First-principles data

V_O–2H complex near the GeO₂/Ge(001) interface, z = 0.4 Å into amorphous GeO₂, with z = 0 at interface 1 | HISS (remark: one site in one model; a metastable level in HSE06; the same calculation in HSE06 missed its lab check) | transition level above valence band of Ge (+2/+1): 0.72 eV
interstitial H near the HfO₂/Ge(001) interface, lower Ge(001)/HfO₂ interface 2, 5.3 Å into the Ge, charge +1 bonded to 2 Ge, charge -1 bonded to 1 Ge | hybrid DFT (HSE06) (remark: one site in one model; a metastable level; its depth differs with its charge; this method missed its lab check) | transition level above valence band of Ge (+1/0): 0.64 eV | transition level below conduction band of Ge (+1/0): 0.03 eV | transition level above valence band of amorphous HfO2 (+1/0): 2.49 eV | transition level below conduction band of amorphous HfO2 (+1/0): 3.06 eV
interstitial O near the Al₂O₃/Ge(001) interface, 1.5 Å into the Ge from interface 2, the lower (001) face of Ge against Al2O3, bonded to 2 Ge at charge 0, bonded to 1 Al + 2 Ge at charge -2 | TASK (remark: one site in one model; a metastable level in HSE06; not converged with the cell's size; the same calculation in HSE06 missed its lab check) | transition level above valence band of Ge (-1/-2): 0.52 eV